SrMgH4 (Cmc21) by rSCAN -> theoretical largest gap near E_F 3.137 eV, theoretical HOMO-LUMO gap 3.137 eV